Calculations on a slab model of the tetragonal ZrO₂ (101) surface (P42/nmc, free-standing, 6 cation layers) (indexed on a 3.6 × 3.6 × 5.2 Å cell, with 2 H2O taken up on each face, doped with 2 Y for Zr and 1 O vacancy per 45 Å² cell, dopants in the outermost cation layer) with r2SCAN+rVV10 (remark: not checked against measurements) yield a site-averaged yttrium effective coordination number of 6.8, an average bond length around yttrium of 2.306 Å, an average atoms-in-molecules (AIM) charge on yttrium of 2.26 e, a minimum distance between yttrium atoms of 3.58 Å, a shortest Y–vacancy distance d(Y–V_O) of 2.22 Å and a mean change of the bond vectors well away from the dopants of 0.01 Å.